Compound; Symmetry; Case; Functional; Remark; Result
potassium ruthenium bromide K₂RuBr₆; C2/m, no. 12; (001)-oriented surface, 11.8 Å slab; r2SCAN+D3(BJ); -; E_vac − E_VBM 5.69 eV
intermetallic Mn₂Fe₄PdNi₅; P2/m, no. 10; -; PBEsol; -; "mean density of states in a window of roughly ±0.4 eV centred on E_F 1.117 states/eV per atom; electron spin polarization in an energy window around E_F 8.75 %; highest spin magnetic moment among all atomic sites 2.634 μB"
intermetallic Cr₂FeAl; F4̄3m, no. 216; (110)-oriented surface, 6.0 Å slab; optB86b-vdW; doubtful: it includes the strain energy of another functional's geometry; γ_surf 2.62 J m⁻²
barium tantalum titanium oxide Ba₃TaTi₂O₉; P3̄m1, no. 164; -; r2SCAN; -; "mean density of states in a window of roughly ±0.4 eV centred on E_F 0.228 states/eV per atom; formation energy referenced to the Pm3̄m phases of BaTiO₃ and BaTaO₃ -50.82 meV/atom"